crystal	symmetry	case	measured	theory	remark	result
rhombohedral AsAlO3	R3m, no. 160	at 4.5 GPa	-	r²SCAN	-	electron band mass 0.68 m_e
cubic Ni2AgSn	Fm-3m, no. 225	-	-	PET-OMat-S (machine-learned potential)	-	incompressibility 133 GPa
hexagonal ScMn6Sn6	P6/mmm, no. 191	NM calculation	-	GGA-PBE	doubtful	electronic density of states near the Fermi level (within about 0.4 eV) 1.594 states/eV per atom
orthorhombic lithium nickel vanadate	Cmcm, no. 63	-	LiNiVO4 (spinel, Fd-3m): density 4.328 g/cm³ (X-ray density)	GGA-PBE	-	cell length a 5.628 angstrom; b lattice parameter 8.555 angstrom; c-axis lattice parameter 6.205 angstrom; ρ 4.014 g/cm3; mean NN distance 1.799 angstrom; min. V–1NN distance 1.698 angstrom
hexagonal Mn3Fe3Sn2	P-6m2, no. 187	+3% equibiaxial strain in (0001), other strain components zero	-	GGA-PBE	doubtful: the cell may not be fully relaxed	net magnetization 1.80 Bohr magnetons per atom
14H-SiC	P3m1	-	SiC (α, P63mc): band gap 3.0 eV (300 K)	HSE06@PBE	-	theoretical band gap 2.75 eV
rhombohedral Cd4ZnO5	R-3m, no. 166	(0001)-plane biaxial strain: +1.6%	-	GGA-PBEsol	doubtful	electronic density of states near the Fermi level (within about 0.2 eV) 0.034 states/eV per atom
calcite-type vanadium borate	-	spins antiparallel between neighbouring (0001) planes	-	WC	doubtful: it includes the strain energy of another functional's geometry	relative energy vs. FM start 127.1 meV per V atom